First-principles data

Task: estimate the PET-OMat-S (machine-learned potential) result for W₆TaNb₂ (#12).
Answer: bulk modulus 253 GPa

Q: What does PBEsol give for PbPd₇ (#225) (at the lattice parameters of Ag₇Pb)?
A: The bulk modulus is 72 GPa.

Task: estimate the MACE-MPA-0 (machine-learned potential) result for Mn₄WV (#164).
Answer: bulk modulus 218 GPa

Q: What does MACE-MPA-0 (machine-learned potential) give for IrCo5Ni (Cmmm)?
A: The bulk modulus is 220 GPa.

Q: What does PBEsol give for Pt₆Ni₂Co₃Rh (#139)?
A: The bulk modulus is 257 GPa.

Task: estimate the MACE-MPA-0+D3(BJ) (machine-learned potential) result for RbGaAsH (P63mc).
Answer: bulk modulus 33 GPa

Task: estimate the r²SCAN result for KSbSe₂ (#127).
Answer: bulk modulus 21 GPa

Q: What does PET-OMAD-S (machine-learned potential) give for In₃ZnRh₂Y₃ (#189)?
A: The bulk modulus is 90 GPa.

Q: What does PET-OMat-S+D3(BJ) (machine-learned potential) give for Ta₂Pd₃S₈ (#164)?
A: The bulk modulus is 21 GPa.

Q: What does PBEsol give for Ni₃Ta₄ (#191)?
A: The bulk modulus is 229 GPa.

Task: estimate the MACE-MPA-0 (machine-learned potential) result for NaLuAg2Cl6 (R3) (at 6 GPa).
Answer: bulk modulus 57 GPa

Task: estimate the HSE06 result for CdAgY (#12) (remark: doubtful: it relaxed to a cell whose proportions differ from the given one's by over 8%).
Answer: bulk modulus 64 GPa

Task: estimate the MACE-MPA-0 (machine-learned potential) result for Ni₅PtCo (#160).
Answer: bulk modulus 212 GPa

Task: estimate the PBEsol result for CoFeF₆ (#148).
Answer: bulk modulus 21 GPa

Task: estimate the r²SCAN result for Ga5P2AsSb2 (Imm2).
Answer: bulk modulus 68 GPa

Task: estimate the MACE-MPA-0 (machine-learned potential) result for ordered Zr₀.₅Ti₂.₅S₄ (#65).
Answer: bulk modulus 68 GPa